r2SCAN+rVV10 predicts that recoil-free γ-ray resonance absorption by europium-151 in Eu2 Na1 Te3 in C2/c, monoclinic has a mean isomer shift δ with respect to EuF₃ of -7.5 mm/s.